Simulation summary

DFT-HSE06 predicts that the (010) surface of orthorhombic SrV3O9 (C2221) (top layer 2 O, then 2 V, from the bulk band edges) has an electron affinity of 7.26 eV.
DFT-r2SCAN predicts that the (100) surface of double perovskite Ba2CaMoO6 (top layer CaMoO4, then O, from the bulk band edges) has an electron affinity of 3.16 eV.
DFT-HSE06 predicts that the (100) surface of Ga(NH3)F3 (Aem2) (ending in half a plane of F over H2F, from the bulk band edges) has an electron affinity of 2.88 eV.
DFT-HSE06 predicts that the (110) surface of rutile NiF2 (P42/mnm) (ending in F over Ni2F2, from the bulk band edges) has an electron affinity of 3.52 eV.